Calculated properties

Crystal  Symmetry  Case  experiment  Method  Result
Co3Sn4  R-3m  -  -  GGA-PBEsol  crystallographic density D_x 9.262 g/cm³; nearest-neighbor distance averaged over all atoms 2.642 Å; a-axis lattice constant 4.376 Å; lattice parameter c 21.13 Å; average of the 8 shortest interatomic distances from the Co site 2.678 Å
orthorhombic Pd3Co2  Cmmm, #65  -  -  GGA-PBEsol  crystallographic density D_x 11.03 g/cm³; nearest-neighbor distance averaged over all atoms 2.474 Å; a-axis lattice constant 3.983 Å; b-axis length 12.43 Å; lattice parameter c 2.659 Å; avg. 1NN shell distance (Pd site) 2.708 Å
monoclinic Co3IrGe4  C2/m, #12  -  -  r²SCAN  crystallographic density D_x 9.946 g/cm³; nearest-neighbor distance averaged over all atoms 2.399 Å; a-axis lattice constant 11.76 Å; b-axis length 3.734 Å; lattice parameter c 5.077 Å; β (conventional cell) 98.80 °
tetragonal ZrNi2Si5  I4/mmm, #139  -  -  r²SCAN  crystallographic density D_x 5.295 g/cm³; nearest-neighbor distance averaged over all atoms 2.395 Å; a-axis lattice constant 3.670 Å; lattice parameter c 16.25 Å; avg. 1NN shell distance (Si site) 2.773 Å
Li4MnNiGe2S8  Amm2  -  -  GGA-PBEsol  crystallographic density D_x 2.921 g/cm³; nearest-neighbor distance averaged over all atoms 2.274 Å; a-axis lattice constant 7.478 Å; b-axis length 7.450 Å; lattice parameter c 11.08 Å; average of the 4 shortest interatomic distances from the Li site 2.386 Å
trigonal Si5NbAl2C4  P3m1, #156  -  -  GGA-PBEsol  crystallographic density D_x 4.129 g/cm³; nearest-neighbor distance averaged over all atoms 2.126 Å; a-axis lattice constant 2.927 Å; lattice parameter c 18.18 Å; avg. 1NN shell distance (Si site) 2.045 Å
tetragonal FeRhAl2  P4/mmm, #123  -  -  GGA-PBEsol  crystallographic density D_x 7.191 g/cm³; nearest-neighbor distance averaged over all atoms 2.493 Å; a-axis lattice constant 2.903 Å; lattice parameter c 5.827 Å; average of the 8 shortest interatomic distances from the Rh site 2.569 Å
cubic Laves phase Au2Pb  -  -1.5% biaxial strain in the (001) plane  -  r²SCAN  crystallographic density D_x 15.47 g/cm³; nearest-neighbor distance averaged over all atoms 2.967 Å; distance from lead to the closest atom in its first coordination shell 3.296 Å; maximum first-shell bond length around lead 3.474 Å; strain component in the direction normal to (001) 2.166 %
monoclinic W2Ru3Ni  Cm, #8  -  -  r²SCAN  crystallographic density D_x 14.47 g/cm³; nearest-neighbor distance averaged over all atoms 2.623 Å; a-axis lattice constant 8.958 Å; b-axis length 2.723 Å; lattice parameter c 7.555 Å; β (conventional cell) 114.7 °
rhombohedral Pb2Ge3  R3m, #160  -  -  r²SCAN  crystallographic density D_x 6.992 g/cm³; nearest-neighbor distance averaged over all atoms 2.613 Å; a-axis lattice constant 4.384 Å; lattice parameter c 54.13 Å; average of the 4 shortest interatomic distances from the Pb site 2.753 Å
monoclinic ZrW3SSe7  Cm, #8  -  -  r²SCAN+rVV10  crystallographic density D_x 7.791 g/cm³; nearest-neighbor distance averaged over all atoms 2.534 Å; a-axis lattice constant 26.33 Å; b-axis length 3.395 Å; lattice parameter c 5.989 Å; β (conventional cell) 102.2 °
Ca3GeO5  P-43m  -1.5% biaxial strain in the (001) plane  unstrained Ca3GeO5 (triclinic, P-1): density 3.55 g/cm³  HSE  crystallographic density D_x 3.518 g/cm³; nearest-neighbor distance averaged over all atoms 2.034 Å; distance from oxygen to the closest atom in its first coordination shell 1.737 Å; maximum first-shell bond length around oxygen 2.637 Å; strain component in the direction normal to (001) 2.135 %